monoclinic CsCO2N5 (space group C2/c, monoclinic) / r2SCAN / electron mass (at 8° from [101]) 25 m_e / electron mass (along b) 28 m_e
monoclinic KNaZnP2O7 (space group P21/c, monoclinic) / r2SCAN / electron mass (at 7° from the normal to the bc plane) 0.49 m_e / electron mass (at 7° from c) 0.55 m_e / electron mass (along b) 0.57 m_e
triclinic C18H30N4S2 (space group P-1, triclinic) / r2SCAN+rVV10 / electron mass (at 2° from [1−10]) 0.93 m_e / electron mass (at 22° from [110]) 4.3 m_e / electron mass (at 2° from the normal to the ab plane) 16 m_e
RbMgCl3 (space group P63/mmc) / r2SCAN+rVV10 / electron mass (in the ab plane) 0.38 m_e / electron mass (along c) 0.40 m_e
tetragonal CuCr2O4 (cupric chromite) (space group I41/amd, tetragonal) / r2SCAN+U / electron mass (in the ab plane) 6.5 m_e / electron mass (along c) 3.2 m_e
monoclinic CsFeP2O7 (cesium iron(III) diphosphate) (space group P21/c, monoclinic) / r2SCAN+U / electron mass (along c) 11 m_e
monoclinic Cs3RbCu2As2 (space group Pm, monoclinic) / r2SCAN+rVV10 / electron mass (along b) 0.37 m_e / electron mass (at 17° from the normal to the ab plane) 0.39 m_e / electron mass (at 17° from a) 0.52 m_e
triclinic Gd3AuO6 (space group P-1, triclinic) / r2SCAN / electron mass (at 6° from b) 1.0 m_e / electron mass (at 7° from a) 3.0 m_e / electron mass (at 5° from the normal to the ab plane) 18 m_e
orthorhombic Ba7TiN6 (space group Pbcn, orthorhombic) / r2SCAN / electron mass (along c) 0.64 m_e / electron mass (along a) 1.4 m_e / electron mass (along b) 2.2 m_e
trigonal Cs3IBr2 (space group P-3m1, trigonal) / r2SCAN+rVV10 / electron mass (in the ab plane) 0.38 m_e / electron mass (along c) 0.37 m_e
trigonal Cs3Ca2InCl9 (space group P-3m1, trigonal) / r2SCAN+rVV10 / electron mass (in the ab plane) 6.7 m_e / electron mass (along c) 21 m_e
monoclinic RbLiMgSe2 (space group C2/m, monoclinic) / r2SCAN+rVV10 / electron mass (along b) 0.26 m_e / electron mass (at 7° from [101]) 0.29 m_e / electron mass (at 11° from [10−1]) 0.32 m_e